Computed values

| Crystal | System | Method | Remark | Classical (Franck-Condon) emission energy for radiative electron capture at charge +1 [eV] | Vertical absorption energy for exciting an electron from the defect at charge 0 to the conduction band [eV] |
|---|---|---|---|---|---|
| monoclinic HfO2 | hafnium–oxygen divacancy, 3-fold Hf-coordinated O site, mean distance 2.08 Å, total magnetic moment 1 μB for q = +1 and 0 μB for q = 0 | HISS | such values missed their lab check | 2.89 | 6.38 |